{"compound": "O vacancy near the interface of HfO2/SiO2 on Si(001) (model 2)", "system": "a-SiO2, 1.0 Å from interface 1 = upper Si(001) surface in contact with SiO2", "method": "HISS", "remark": "one site in one model; one charge is only metastable; the same calculation in HSE06 missed its lab check", "transition level above valence band of Si (+2/0) [eV]": -0.74, "transition level above valence band of Si (+1/0) [eV]": -1.74}
{"compound": "a Si vacancy near the interface of Si2N2O on Si(001)", "system": "9.0 Å into the Si from interface 2, at a site bonded to 4 Si", "method": "HISS", "remark": "one site in one model; the defect moves or rebonds away from this site; the same calculation in HSE06 missed its lab check", "transition level above valence band of Si (-1/-2) [eV]": 1.29}